Relaxed structures from a DFT study of interstitial H near the interface of HfO2/SiO2 on Si(001)

They can include metastable forms and reference structures, such as a clean host or a free molecule. Learned potentials proposed many of the starting structures, and made any amorphous part.

A periodic cell (H5Hf33O130Si122, charge +1), relaxed in r2SCAN:
290
Lattice="10.8885 0 0 0 10.8885 0 1.0762 -0.3654 37.9438" pbc="T T T"
O 2.877 2.704 0.11
O 8.333 8.09 0.154
Si 4.049 3.836 0.279
Si 2.001 7.029 0.346
Si 9.466 9.256 0.276
Si 1.623 1.706 0.432
Si 4.107 9.356 0.39
Si 7.228 6.945 0.5
Si 7.526 1.782 0.574
Si 9.192 3.565 0.603
Si 0.255 8.132 1.536
Si 2.849 0.022 1.609
Si 5.687 2.766 1.648
Si 8.491 0.004 1.721
Si 3.032 5.449 1.695
Si 5.643 8.175 1.719
Si 0.121 2.752 1.843
Si 8.328 5.367 1.807
Si 4.286 1.361 2.97
Si 9.8 6.783 2.998
Si 1.542 9.515 2.994
Si 7.037 9.553 3.039
Si 1.573 4.148 3.061
Si 4.349 6.788 3.109
Si 9.799 1.286 3.188
Si 6.935 4.089 3.159
Si 5.641 0.013 4.38
Si 2.94 2.726 4.366
Si 8.362 2.694 4.437
Si 0.231 5.479 4.438
Si 2.926 8.174 4.378
Si 8.413 8.155 4.364
Si 5.65 5.457 4.525
Si 0.27 10.826 4.487
Si 1.619 1.362 5.782
Si 6.994 1.35 5.778
Si 4.26 4.069 5.795
Si 9.745 4.081 5.77
Si 1.583 6.835 5.78
Si 7.065 6.825 5.797
Si 4.295 9.53 5.758
Si 9.744 9.489 5.789
Si 8.374 -0.013 7.111
Si 0.226 2.719 7.128
Si 5.648 2.72 7.131
Si 2.922 5.461 7.132
Si 5.673 8.181 7.134
Si 2.963 0.008 7.155
Si 8.403 5.441 7.157
Si 0.216 8.151 7.157
Si 4.325 1.372 8.519
Si 9.728 1.353 8.474
Si 1.572 4.107 8.49
Si 7.009 4.074 8.493
Si 4.305 6.8 8.49
Si 9.754 6.801 8.532
Si 1.579 9.521 8.495
Si 7.038 9.539 8.502
Si 11.068 -0.027 9.828
Si 8.358 2.701 9.849
Si 2.967 2.777 9.835
Si 5.705 0.019 9.866
Si 5.66 5.439 9.86
Si 11.108 5.438 9.882
Si 2.961 8.174 9.854
Si 8.379 8.171 9.876
Si 1.573 1.374 11.073
Si 9.693 4.08 11.194
Si 1.595 6.816 11.217
Si 6.999 6.811 11.223
Si 4.362 9.532 11.196
Si 7.038 1.354 11.286
Si 4.328 4.099 11.272
Si 9.716 9.532 11.268
Si 2.978 0.082 12.405
Si 11.071 2.652 12.431
Si 2.976 5.511 12.604
Si 8.351 5.459 12.576
Si 5.689 8.179 12.631
Si 11.121 8.171 12.582
Si 8.34 -0.042 12.698
Si 5.689 2.724 12.659
Si 1.538 4.038 13.71
Si 1.678 9.606 13.753
Si 4.291 1.309 13.936
Si 9.797 1.324 13.929
Si 9.744 6.814 13.937
Si 7.024 4.12 14.03
Si 4.262 6.918 14.048
Si 7.009 9.481 14.157
Si 2.633 2.517 15.066
Si 10.951 5.182 15.075
Si 0.569 0.187 15.17
Si 8.742 2.972 15.187
Si 3.288 8.77 15.228
Si 5.103 10.398 15.248
Si 5.86 5.767 15.309
Si 8.247 7.847 15.461
O 1.58 1.392 15.623
O 9.859 4.084 15.691
O 7.07 6.763 15.776
H 0.856 5.808 16.157
O 3.064 3.344 16.401
O 8.186 2.197 16.518
H 5.379 -0.058 16.649
O 11.206 10.251 16.573
O 5.114 5.415 16.719
O 2.498 8.65 16.698
O 8.914 8.111 16.953
Si 1.291 9.363 17.539
Si 2.597 3.395 17.947
O 6.48 3.564 17.904
Si 7.865 2.732 18.006
O 10.03 5.925 17.986
O 1.072 3.986 18.079
Si 5.313 4.66 18.12
Si 9.79 7.516 18.189
O 11.229 8.254 18.24
O 9.227 3.484 18.517
O 2.687 1.908 18.557
O 3.828 4.221 18.641
Si 10.505 4.508 18.634
O 1.968 10.265 18.705
O 7.458 1.516 18.967
O 5.943 5.59 19.295
Si 2.071 0.777 19.509
O 9.008 7.75 19.629
O 0.57 1.304 19.879
O 6.675 10.091 19.983
O 10.73 4.769 20.211
Si 7.538 0.568 20.251
O 9.131 0.277 20.455
Si 6.381 5.205 20.804
O 2.931 0.611 20.868
Si 10.4 1.058 21.045
O 7.829 4.561 21.097
Si 9.199 8.011 21.218
Hf 6 8.814 21.295
O 5.282 4.17 21.441
O 6.37 6.678 21.512
O 7.072 1.238 21.641
O 10.356 8.985 21.595
O 3.252 5.781 21.661
Hf 9.725 4.494 21.809
O 10.038 2.442 21.898
O 4.149 8.257 21.91
O 7.851 8.582 22.049
O 9.332 6.606 22.087
O 1.546 7.721 22.148
O 2.835 3.171 22.168
Si 3.883 4.385 22.185
O 11.067 0.313 22.329
Si 3.008 7.204 22.369
O 5.399 10.292 22.567
Hf 3.133 1.062 22.771
Hf 0.693 9.259 23.116
O 11.29 4.843 23.15
Hf 7.582 6.656 23.32
O 2.584 9.983 23.288
Hf 6.568 0.873 23.517
O 4.889 1.978 23.576
O 1.59 1.845 23.75
O 3.837 4.618 23.848
O 6.467 5.032 23.815
Hf 10.432 1.573 23.934
O 8.403 2.003 24.002
O 8.858 4.887 23.959
O 3.335 7.22 24.049
O 5.878 7.632 24.045
Hf 4.437 9.207 24.105
Hf 1.844 3.857 24.169
Hf 10.424 6.056 24.73
O 11.459 7.852 24.659
O 10.632 10.638 24.731
O 8.722 7.467 24.795
O 6.216 10.166 24.881
Hf 7.5 3.629 24.994
Hf 5.035 5.946 24.972
O 3.703 0.37 25.064
O 10.987 3.102 25.258
O 6.569 1.693 25.54
O 1.371 5.502 25.477
Hf 4.535 2.228 25.709
O 2.706 3.047 25.918
O 5.586 4.041 25.919
Hf 2.147 7.34 26.002
O 3.698 8.798 26.017
O 6.697 6.304 26.333
O 3.758 6.052 26.505
O 8.616 9.765 26.539
O 9.794 6.032 26.622
Hf 6.831 -0.23 26.73
Hf 8.302 7.587 26.786
Hf 10.526 10.457 26.773
O 1.45 0.811 26.888
O 7.984 3.778 26.896
O 1.261 9.136 26.875
Hf 3.021 10.503 26.885
O 9.915 1.482 27.034
Hf 0.918 2.753 27.139
O 4.681 0.91 27.348
O 6.465 8.856 27.554
Hf 6.496 4.936 27.878
O 1.927 6.909 28.082
O 9.97 7.932 28.087
O 7.247 1.145 28.181
O 10.363 3.938 28.207
Hf 8.846 2.523 28.352
O 4.887 3.678 28.415
O 2.195 3.826 28.352
Hf 3.378 5.477 28.466
O 8.026 6.161 28.564
Hf 9.955 5.874 28.773
O 5.215 6.418 28.834
O 2.773 9.723 28.852
O 10.613 10.35 28.867
Hf 0.833 8.521 28.972
Hf 5.566 1.882 29.168
O 0.865 1.936 29.406
O 7.264 3.484 29.396
Hf 5.706 8.364 29.362
O 5.361 10.516 29.672
O 3.676 1.534 29.867
Hf 2.332 3.001 30.218
O 11.082 6.945 30.197
O 9.224 1.891 30.264
O 7.319 8.254 30.346
O 3.074 5.088 30.388
Hf 3.556 10.401 30.508
Hf 10.848 0.52 30.563
O 9.535 4.66 30.779
O 4.356 8.5 30.904
O 0.944 9.424 30.869
O 5.851 2.446 31.223
Hf 7.904 3.234 31.365
O 1.891 0.93 31.626
O 1.134 4.014 31.684
Si 7.661 8.479 31.905
Si 10.542 4.529 32.014
O 3.521 3.274 32.079
O 7.077 4.932 32.081
O 9.154 8 32.14
Hf 11.135 7.997 32.117
O 9.836 0.083 32.252
O 2.323 7.147 32.267
O 7.378 10.013 32.31
Si 4.859 2.49 32.515
Hf 2.839 5.162 32.464
O 7.801 1.743 32.653
O 6.498 7.611 32.741
O 3.064 9.821 32.692
Si 8.376 0.268 32.921
O 4.249 1.014 32.856
O 4.744 5.947 32.946
O 10.793 5.929 32.877
Hf 3.963 8.012 32.939
Si 2.685 0.482 32.994
O 9.848 3.49 33.074
Si 6.411 5.972 33.083
O 5.431 3.245 33.838
H 10.59 5.832 33.837
O 11.166 8.767 33.938
O 1.899 0.771 34.332
O 2.329 5.199 34.367
O 8.274 0.08 34.544
O 7.178 5.852 34.51
Si 9.989 3.39 34.749
O 3.361 7.595 34.783
O 11.502 2.858 35.122
O 9.664 4.94 35.166
O 9.236 7.472 35.211
O 3.477 2.522 35.318
O 8.752 2.537 35.288
Si 5.108 2.763 35.389
Si 2.378 6.439 35.416
Si 10.72 8.18 35.37
O 6.189 1.533 35.534
Si 1.954 1.93 35.479
Si 8.477 6.062 35.476
Si 7.805 1.23 35.581
O 11.752 6.964 35.661
O 5.441 3.791 36.605
O 10.802 9.233 36.614
O 1.879 1.222 36.924
O 2.811 5.882 36.872
O 7.908 5.935 36.976
O 8.172 0.76 37.064
H 5.827 9.568 37.121
H 10.712 3.647 37.208
O 4.103 7.856 37.836

A periodic cell (H5Hf33O130Si122, charge -1), relaxed in r2SCAN:
290
Lattice="10.8885 0 0 0 10.8885 0 1.0762 -0.3654 37.9438" pbc="T T T"
O 2.87 2.718 0.169
O 8.367 8.14 0.225
Si 4.051 3.843 0.285
Si 7.245 6.959 0.299
Si 9.509 9.287 0.258
Si 1.614 1.711 0.427
Si 2.022 7.042 0.358
Si 4.129 9.377 0.395
Si 7.535 1.781 0.545
Si 9.217 3.553 0.586
Si 0.27 8.142 1.536
Si 2.857 0.034 1.608
Si 5.702 2.77 1.636
Si 8.511 0.018 1.711
Si 8.314 5.391 1.701
Si 3.049 5.457 1.706
Si 5.688 8.155 1.653
Si 0.12 2.745 1.857
Si 4.298 1.368 2.962
Si 9.789 6.775 2.952
Si 1.558 9.519 2.992
Si 7.047 9.546 3.001
Si 6.965 4.114 3.112
Si 1.581 4.15 3.057
Si 4.382 6.808 3.084
Si 9.801 1.286 3.197
Si 8.421 8.152 4.335
Si 5.655 0.006 4.356
Si 2.952 2.73 4.36
Si 8.367 2.712 4.421
Si 0.223 5.484 4.413
Si 2.948 8.178 4.365
Si 5.671 5.462 4.498
Si 0.279 10.823 4.484
Si 4.309 9.534 5.748
Si 1.627 1.364 5.775
Si 7 1.355 5.756
Si 4.277 4.078 5.778
Si 9.753 4.087 5.761
Si 1.588 6.836 5.756
Si 7.078 6.828 5.781
Si 9.75 9.481 5.775
Si 2.972 0.009 7.146
Si 8.38 -0.011 7.094
Si 0.233 2.721 7.119
Si 5.655 2.72 7.119
Si 8.41 5.444 7.149
Si 2.929 5.463 7.114
Si 0.225 8.148 7.144
Si 5.683 8.181 7.122
Si 4.332 1.374 8.512
Si 9.733 1.352 8.463
Si 1.581 4.108 8.479
Si 7.016 4.074 8.484
Si 4.31 6.801 8.478
Si 9.762 6.8 8.525
Si 1.586 9.52 8.486
Si 7.046 9.54 8.491
Si 11.073 -0.029 9.821
Si 8.363 2.698 9.842
Si 2.971 2.776 9.829
Si 2.966 8.172 9.847
Si 5.71 0.018 9.859
Si 5.663 5.437 9.852
Si 11.114 5.434 9.876
Si 8.385 8.17 9.869
Si 1.576 1.373 11.07
Si 9.698 4.076 11.19
Si 1.599 6.813 11.213
Si 7.003 6.808 11.217
Si 4.366 9.531 11.192
Si 7.041 1.352 11.282
Si 4.331 4.098 11.269
Si 9.721 9.529 11.263
Si 2.979 0.079 12.404
Si 11.074 2.649 12.433
Si 2.977 5.508 12.605
Si 8.351 5.453 12.575
Si 5.692 8.175 12.628
Si 11.123 8.165 12.579
Si 8.343 -0.046 12.694
Si 5.691 2.722 12.658
Si 1.54 4.035 13.714
Si 1.68 9.601 13.751
Si 4.29 1.308 13.937
Si 9.795 1.319 13.931
Si 9.744 6.808 13.936
Si 7.023 4.114 14.035
Si 4.264 6.915 14.05
Si 7.013 9.475 14.155
Si 2.632 2.512 15.075
Si 10.948 5.174 15.079
Si 0.566 0.177 15.169
Si 8.736 2.959 15.198
Si 3.288 8.77 15.232
Si 5.106 10.395 15.245
Si 5.857 5.761 15.318
Si 8.251 7.84 15.465
O 1.578 1.382 15.617
O 9.855 4.075 15.687
O 7.07 6.758 15.774
H 0.849 5.801 16.163
O 3.051 3.329 16.417
O 8.185 2.182 16.528
H 5.383 -0.062 16.646
O 11.204 10.244 16.572
O 5.109 5.414 16.726
O 2.499 8.656 16.701
O 8.919 8.101 16.952
Si 1.289 9.364 17.55
O 6.474 3.558 17.881
Si 7.856 2.722 18.02
Si 2.585 3.385 17.968
O 10.028 5.918 17.994
O 1.063 3.985 18.09
Si 5.311 4.654 18.13
Si 9.788 7.51 18.201
O 11.23 8.245 18.232
O 9.219 3.479 18.51
O 2.67 1.902 18.581
O 3.824 4.214 18.641
Si 10.496 4.503 18.661
O 1.961 10.268 18.71
O 7.432 1.517 18.984
O 5.946 5.576 19.299
Si 2.061 0.769 19.546
O 9.002 7.756 19.628
O 11.446 1.287 19.905
O 6.652 10.087 19.997
O 10.716 4.759 20.23
Si 7.519 0.56 20.273
O 9.117 0.276 20.445
Si 6.38 5.203 20.82
O 2.925 0.596 20.893
Si 10.378 1.05 21.071
O 7.822 4.54 21.086
Si 9.19 8.009 21.226
Hf 5.985 8.821 21.337
O 5.271 4.176 21.447
O 6.38 6.681 21.51
O 10.364 8.97 21.581
O 7.066 1.225 21.663
O 3.238 5.774 21.667
Hf 9.71 4.483 21.846
O 10.02 2.437 21.907
O 4.128 8.247 21.853
O 9.309 6.598 22.076
O 7.855 8.593 22.058
O 2.842 3.158 22.179
Si 3.875 4.385 22.205
O 1.535 7.712 22.155
O 11.021 0.295 22.353
Si 3.002 7.206 22.369
O 5.372 10.302 22.591
Hf 3.14 1.054 22.814
Hf 0.677 9.247 23.135
O 11.281 4.83 23.157
Hf 7.578 6.664 23.343
O 2.568 9.968 23.294
Hf 6.564 0.872 23.557
O 4.894 1.986 23.597
O 1.573 1.831 23.743
O 6.462 5.037 23.817
O 3.824 4.627 23.858
Hf 10.42 1.555 23.981
O 8.395 2.003 24.015
O 8.85 4.886 23.955
O 3.341 7.236 24.042
O 5.87 7.649 24.028
Hf 4.421 9.221 24.143
Hf 1.833 3.845 24.194
O 11.448 7.839 24.664
O 10.617 10.617 24.746
Hf 10.414 6.045 24.759
O 8.721 7.471 24.8
O 6.203 10.172 24.906
Hf 7.486 3.63 25.024
Hf 5.032 5.95 24.987
O 3.699 0.359 25.05
O 10.983 3.092 25.273
O 1.37 5.497 25.478
O 6.569 1.694 25.559
Hf 4.53 2.221 25.745
O 2.703 3.025 25.91
O 5.572 4.034 25.919
Hf 2.144 7.336 26.02
O 3.701 8.794 26.037
O 6.688 6.288 26.321
O 3.747 6.044 26.501
O 8.582 9.791 26.534
O 9.778 6.01 26.627
Hf 6.797 -0.225 26.779
O 1.433 0.794 26.849
Hf 8.283 7.606 26.804
Hf 10.499 10.44 26.811
O 7.979 3.776 26.911
O 1.259 9.137 26.868
Hf 2.995 10.492 26.912
O 9.901 1.474 27.049
Hf 0.913 2.729 27.186
O 4.673 0.893 27.351
O 6.476 8.831 27.557
Hf 6.496 4.93 27.903
O 9.952 7.964 28.031
O 1.943 6.926 28.07
O 7.244 1.155 28.205
O 10.365 3.936 28.228
O 2.22 3.803 28.325
Hf 8.854 2.513 28.409
O 4.895 3.67 28.433
Hf 3.362 5.478 28.494
O 8 6.2 28.553
Hf 9.932 5.874 28.787
O 5.205 6.396 28.839
O 2.758 9.739 28.857
O 10.599 10.348 28.882
Hf 11.709 8.528 28.99
Hf 5.574 1.891 29.23
O 0.9 1.882 29.345
O 7.288 3.507 29.421
Hf 5.727 8.341 29.389
O 5.385 10.515 29.66
O 3.694 1.53 29.895
O 11.067 6.952 30.11
Hf 2.317 2.996 30.225
O 9.263 1.898 30.283
O 2.895 5.126 30.371
O 7.327 8.197 30.373
Hf 3.576 10.386 30.524
Hf 10.874 0.506 30.602
O 9.504 4.704 30.788
O 4.375 8.497 30.874
O 0.93 9.392 30.881
O 5.824 2.516 31.238
Hf 7.903 3.289 31.437
O 1.906 0.895 31.621
O 1.023 3.74 31.652
Si 7.67 8.42 31.941
Si 10.547 4.552 32.016
O 3.473 3.397 32.071
O 7.002 4.913 32.134
O 9.182 7.981 32.132
Hf 11.156 7.916 32.174
O 9.834 0.092 32.264
O 2.385 7.256 32.251
O 7.391 9.974 32.292
Si 4.801 2.614 32.513
Hf 2.511 5.232 32.463
O 7.783 1.723 32.632
O 11.245 5.867 32.628
O 3.186 9.856 32.674
O 6.486 7.582 32.768
Si 8.359 0.248 32.913
O 4.235 1.125 32.866
O 4.65 5.966 32.871
Si 2.723 0.486 32.996
Hf 4.052 7.974 32.96
O 9.773 3.601 33.109
Si 6.298 5.926 33.164
H 8.841 6.031 33.674
O 5.41 3.315 33.847
O 11.221 8.763 33.947
O 1.934 0.75 34.34
O 2.424 5.221 34.422
O 8.218 0.04 34.532
O 6.837 5.823 34.674
Si 10.004 3.444 34.783
O 3.429 7.63 34.813
O 11.535 2.856 35.088
Si 8.511 6.076 35.153
O 8.829 2.449 35.251
O 3.494 2.518 35.349
O 9.268 7.575 35.338
Si 5.117 2.8 35.381
O 9.684 4.85 35.449
Si 2.441 6.475 35.442
Si 10.755 8.185 35.387
O 6.208 1.579 35.522
Si 1.965 1.934 35.462
Si 7.816 1.224 35.555
O 11.846 7.036 35.745
O 5.432 3.795 36.633
O 10.876 9.283 36.628
O 7.937 6.042 36.801
O 1.883 1.236 36.927
O 2.876 5.887 36.9
O 8.151 0.75 37.059
H 5.823 9.607 37.124
H 10.837 3.572 37.217
O 4.105 7.889 37.875

A periodic cell (H5Hf33O130Si122, charge -1), relaxed in r2SCAN:
290
Lattice="10.8885 0 0 0 10.8885 0 1.0762 -0.3654 37.9438" pbc="T T T"
O 2.876 2.758 0.142
Si 9.459 9.299 0.138
O 8.328 8.13 0.229
Si 4.05 3.89 0.277
Si 1.605 1.769 0.394
Si 2.009 7.06 0.361
Si 4.111 9.407 0.402
Si 7.212 6.985 0.469
Si 7.529 1.832 0.557
Si 9.196 3.611 0.594
Si 0.235 8.185 1.477
Si 2.833 0.077 1.591
Si 5.689 2.809 1.641
Si 8.507 0.031 1.663
Si 3.038 5.486 1.716
Si 5.644 8.212 1.721
Si 0.113 2.789 1.84
Si 8.315 5.409 1.79
Si 4.28 1.4 2.956
Si 9.8 6.831 2.963
Si 1.527 9.545 2.962
Si 7.05 9.599 3.012
Si 1.571 4.179 3.061
Si 4.353 6.829 3.116
Si 9.786 1.308 3.163
Si 6.938 4.125 3.151
Si 8.412 8.189 4.343
Si 5.64 0.043 4.359
Si 8.359 2.72 4.423
Si 2.937 2.755 4.363
Si 0.218 5.517 4.418
Si 2.913 8.212 4.364
Si 0.263 -0.035 4.466
Si 5.653 5.488 4.523
Si 4.291 9.562 5.743
Si 1.611 1.386 5.771
Si 6.987 1.378 5.766
Si 4.258 4.099 5.79
Si 9.741 4.111 5.756
Si 1.574 6.865 5.766
Si 7.068 6.859 5.788
Si 9.741 9.517 5.777
Si 2.955 0.032 7.145
Si 8.366 0.011 7.101
Si 0.218 2.744 7.116
Si 5.642 2.744 7.126
Si 2.913 5.488 7.123
Si 8.398 5.466 7.149
Si 0.209 8.176 7.149
Si 5.665 8.207 7.122
Si 4.318 1.393 8.514
Si 9.72 1.376 8.465
Si 1.565 4.128 8.482
Si 7.004 4.097 8.488
Si 4.298 6.824 8.482
Si 9.748 6.822 8.527
Si 1.574 9.542 8.49
Si 7.031 9.56 8.494
Si 11.058 -0.008 9.823
Si 8.349 2.719 9.846
Si 2.956 2.796 9.83
Si 5.694 0.036 9.862
Si 5.65 5.458 9.856
Si 11.099 5.454 9.878
Si 2.952 8.191 9.851
Si 8.368 8.187 9.871
Si 1.563 1.392 11.072
Si 9.685 4.094 11.194
Si 1.586 6.829 11.215
Si 6.991 6.825 11.222
Si 4.355 9.546 11.196
Si 7.027 1.369 11.284
Si 4.318 4.115 11.27
Si 9.707 9.546 11.263
Si 2.966 0.095 12.404
Si 11.061 2.664 12.435
Si 2.963 5.522 12.607
Si 8.338 5.467 12.579
Si 5.679 8.189 12.634
Si 11.108 8.179 12.579
Si 8.328 -0.032 12.696
Si 5.676 2.737 12.659
Si 1.528 4.047 13.719
Si 1.668 9.613 13.748
Si 4.277 1.32 13.937
Si 9.783 1.33 13.93
Si 9.732 6.82 13.94
Si 7.011 4.125 14.036
Si 4.252 6.924 14.053
Si 7.001 9.488 14.161
Si 2.618 2.521 15.078
Si 10.934 5.186 15.084
Si 0.552 0.184 15.17
Si 8.723 2.967 15.199
Si 3.275 8.779 15.229
Si 5.092 10.407 15.247
Si 5.843 5.767 15.323
Si 8.238 7.849 15.47
O 1.563 1.39 15.615
O 9.84 4.085 15.684
O 7.053 6.77 15.773
H 0.835 5.812 16.168
O 3.04 3.33 16.421
O 8.171 2.182 16.523
H 5.366 -0.048 16.648
O 11.19 10.245 16.568
O 5.102 5.409 16.729
O 2.482 8.656 16.692
O 8.906 8.1 16.957
Si 1.275 9.363 17.547
O 6.454 3.537 17.881
Si 7.842 2.71 18.021
Si 2.571 3.381 17.972
O 10.018 5.913 17.993
O 1.048 3.979 18.085
Si 5.3 4.643 18.133
Si 9.777 7.504 18.205
O 11.218 8.242 18.227
O 9.204 3.474 18.503
O 2.656 1.898 18.584
O 3.811 4.212 18.643
Si 10.481 4.497 18.662
O 1.954 10.264 18.702
O 7.43 1.498 18.979
O 5.943 5.56 19.3
Si 2.054 0.76 19.549
O 8.993 7.745 19.63
O 11.439 1.269 19.914
O 6.646 10.068 19.993
O 10.705 4.745 20.229
Si 7.514 0.54 20.27
O 9.112 0.256 20.444
Si 6.378 5.181 20.821
O 2.925 0.577 20.888
Si 10.369 1.029 21.08
O 7.818 4.515 21.082
Si 9.186 7.99 21.231
Hf 5.981 8.799 21.336
O 5.268 4.153 21.444
O 6.379 6.658 21.51
O 10.365 8.944 21.584
O 7.06 1.206 21.659
O 3.236 5.748 21.67
O 10.015 2.416 21.911
Hf 9.704 4.456 21.85
O 4.126 8.219 21.853
O 9.303 6.575 22.073
O 7.85 8.574 22.058
O 2.843 3.131 22.178
Si 3.874 4.359 22.207
O 1.532 7.683 22.163
O 11.007 0.268 22.36
Si 3 7.179 22.374
O 5.368 10.279 22.587
Hf 3.143 1.026 22.811
Hf 0.676 9.224 23.142
O 11.282 4.806 23.152
Hf 7.573 6.638 23.343
O 2.568 9.944 23.291
Hf 6.568 0.843 23.556
O 4.897 1.958 23.596
O 1.574 1.798 23.736
O 6.457 5.01 23.819
O 3.824 4.598 23.861
O 8.848 4.861 23.949
Hf 10.423 1.515 24.002
O 8.398 1.971 24.015
O 3.342 7.208 24.045
O 5.868 7.621 24.029
Hf 4.419 9.195 24.145
Hf 1.829 3.816 24.191
Hf 10.42 6.027 24.745
O 11.453 7.818 24.671
O 8.725 7.453 24.785
O 10.629 10.574 24.756
O 6.203 10.143 24.901
Hf 7.487 3.603 25.02
Hf 5.029 5.923 24.991
O 3.708 0.325 25.052
O 10.992 3.059 25.272
O 1.372 5.473 25.471
O 6.572 1.667 25.555
Hf 4.532 2.189 25.738
O 2.708 2.993 25.903
O 5.573 4.005 25.928
Hf 2.142 7.309 26.034
O 3.711 8.759 26.037
O 6.688 6.264 26.315
O 3.749 6.016 26.515
O 8.572 9.781 26.506
O 9.779 5.987 26.608
Hf 6.791 -0.25 26.776
O 1.44 0.749 26.833
Hf 8.286 7.598 26.787
Hf 10.501 10.373 26.827
O 7.99 3.757 26.902
O 1.283 9.106 26.878
Hf 2.998 10.454 26.919
O 9.917 1.424 27.043
Hf 0.939 2.689 27.185
O 4.685 0.873 27.353
O 6.493 8.797 27.562
Hf 6.503 4.913 27.898
O 9.964 7.99 27.962
O 1.933 6.895 28.085
O 7.261 1.125 28.196
O 10.394 3.901 28.187
O 2.247 3.783 28.316
Hf 8.882 2.485 28.384
O 4.9 3.653 28.456
Hf 3.365 5.473 28.508
O 8.011 6.191 28.542
Hf 9.949 5.857 28.744
O 5.219 6.375 28.857
O 2.772 9.702 28.862
O 10.608 10.327 28.904
Hf 11.704 8.512 29.037
Hf 5.6 1.873 29.214
O 0.962 1.827 29.32
O 7.294 3.471 29.391
Hf 5.783 8.322 29.409
O 5.407 10.457 29.658
O 3.746 1.48 29.905
O 10.998 6.962 30.084
Hf 2.374 2.948 30.199
O 9.284 1.889 30.264
O 2.856 5.108 30.386
O 7.401 8.22 30.392
Hf 3.588 10.332 30.528
Hf 10.944 0.47 30.619
O 9.542 4.62 30.677
O 4.398 8.446 30.88
O 0.959 9.379 30.918
O 5.852 2.525 31.234
Hf 7.93 3.256 31.382
O 2.004 0.835 31.61
O 1.029 3.486 31.631
Si 10.616 4.409 31.859
Si 7.726 8.42 31.964
O 3.514 3.395 32.073
O 7.095 4.951 32.06
O 9.866 0.149 32.262
O 2.422 7.243 32.34
O 9.174 7.847 32.256
O 7.468 9.967 32.337
O 11.367 5.721 32.352
Hf 11.166 7.862 32.36
Si 4.847 2.626 32.522
Hf 2.532 5.204 32.471
O 7.791 1.734 32.628
O 3.291 9.854 32.727
O 6.498 7.604 32.761
Si 8.406 0.279 32.927
O 4.297 1.152 32.933
O 4.745 5.934 32.937
Si 2.794 0.484 33.012
O 9.753 3.637 33.039
Hf 4.115 7.964 32.979
Si 6.394 5.943 33.092
O 5.457 3.366 33.846
O 11.202 9.149 33.919
H 10.917 6.982 34.012
O 1.96 0.828 34.313
O 2.367 5.311 34.433
O 7.214 5.859 34.499
O 8.265 0.124 34.551
Si 9.989 3.505 34.699
O 3.572 7.623 34.851
O 11.51 2.931 35.048
O 8.789 2.586 35.247
Si 10.802 8.179 35.18
O 3.489 2.616 35.332
O 9.678 4.987 35.254
O 9.223 7.569 35.329
Si 1.961 2.012 35.424
Si 5.119 2.852 35.372
Si 7.82 1.309 35.549
O 6.203 1.626 35.525
Si 8.513 6.131 35.462
Si 2.497 6.545 35.473
O 1.13 7.298 35.887
O 10.717 9.287 36.52
O 5.448 3.852 36.624
O 1.867 1.33 36.896
O 2.917 5.876 36.908
O 7.882 5.989 36.965
O 8.159 0.85 37.051
H 5.837 9.611 37.135
H 10.754 3.676 37.209
O 4.105 7.904 37.887
